Calculated properties

Formula  Symmetry  System  Theory  Result
Au5Cd  P-62m, #189  -  HSEsol  average DOS within approximately ±0.2 eV of the Fermi level 0.231 states/eV per atom
Y2FeZnC  P4/mmm  +3.6% uniaxial strain along [110], other dimensions held  DFT-r2SCAN  average DOS within approximately ±0.2 eV of the Fermi level 0.430 states/eV per atom; total energy per atom referenced to zero strain 11.56 meV atom⁻¹; σ (uniaxial, tension positive) 5.578 GPa
Rh2Ru  Immm, #71  on the lattice of Rh2Ni  r2SCAN+rVV10  average DOS within approximately ±0.2 eV of the Fermi level 0.839 states/eV per atom; Fermi velocity averaged over the Fermi surface 5.411 10⁵ m/s
MoN  P63/mmc, #194  +1.5% uniaxial strain along [0001], other dimensions held  DFT-PBEsol  average DOS within approximately ±0.2 eV of the Fermi level 0.386 states/eV per atom; total energy per atom referenced to zero strain 5.573 meV atom⁻¹; σ (uniaxial, tension positive) 11.87 GPa
Ca2CuNi2  Immm, #71  -  DFT-HSE06  average DOS within approximately ±0.2 eV of the Fermi level 0.308 states/eV per atom
Ti5Pb  Cmmm, #65  -  DFT-PBEsol  average DOS within approximately ±0.2 eV of the Fermi level 1.262 states/eV per atom
MoAs2  C2/m  -  HISS  average DOS within approximately ±0.2 eV of the Fermi level 0.145 states/eV per atom
SnCd3S2Se2  R3m, #160  -  DFT-PBEsol  average DOS within approximately ±0.2 eV of the Fermi level 0.122 states/eV per atom
SrAgLiSi2  I-4m2, #119  -  DFT (LDA)  average DOS within approximately ±0.2 eV of the Fermi level 0.331 states/eV per atom
ZrNi2P2  I4/mmm, #139  +1% biaxial strain in the (100) plane, other dimensions held  DFT-r2SCAN  average DOS within approximately ±0.2 eV of the Fermi level 0.376 states/eV per atom; total energy per atom referenced to zero strain 3.562 meV atom⁻¹; average of the two in-plane principal stresses (tension taken as positive) 4.109 GPa
V6SiAs  Pm-3, #200  -  BLYP  average DOS within approximately ±0.2 eV of the Fermi level 1.292 states/eV per atom
TiTa2Mn3  P4/mmm, #123  -  DFT-PBEsol  average DOS within approximately ±0.2 eV of the Fermi level 0.705 states/eV per atom; spin polarization P close to the Fermi level -11.45 %; polycrystalline shear modulus in the Voigt-Reuss-Hill approximation 98.39 GPa; VRH Young's modulus 258.9 GPa; elastic stiffness constant C11 443.1 GPa; elastic stiffness constant C12 137.5 GPa
Mg4Al  Immm, #71  -  DFT-PBEsol  average DOS within approximately ±0.2 eV of the Fermi level 0.402 states/eV per atom; polycrystalline shear modulus in the Voigt-Reuss-Hill approximation 24.72 GPa; VRH Young's modulus 62.45 GPa; Hill-averaged Poisson ratio 0.263; longitudinal wave velocity of the polycrystalline aggregate 6.273 km/s; polycrystalline shear wave velocity 3.555 km/s
Ir4Ni  R-3m, #166  -3% biaxial strain in the (0001) plane, other dimensions held  DFT-PBEsol  average DOS within approximately ±0.2 eV of the Fermi level 1.096 states/eV per atom; total energy per atom referenced to zero strain 74.83 meV atom⁻¹; average of the two in-plane principal stresses (tension taken as positive) -32.50 GPa
InBSb2  P-4m2  +1.6% uniaxial strain along [001]  DFT-PBEsol  average DOS within approximately ±0.2 eV of the Fermi level 0.154 states/eV per atom; Fermi velocity averaged over the Fermi surface 4.628 10⁵ m/s; isotropically averaged Drude plasma energy 1.764 eV; Drude ħω_p (ab-plane component) 1.791 eV; ħω_p,c 1.708 eV; mean ρ0 × λ over crystal directions 81.29 10⁻¹⁶ Ω m²
Ta4WMoPt2  Amm2  -  LAK  average DOS within approximately ±0.2 eV of the Fermi level 0.586 states/eV per atom